Simulation summary

## AlInSb$_{2}$ in P$\bar{4}$m2
DFT-PBEsol results
cell volume per atom: 31.8 Å3/atom

## NbP$_{2}$Ta in C2
DFT-PBEsol results
cell volume per atom: 15.5 Å3/atom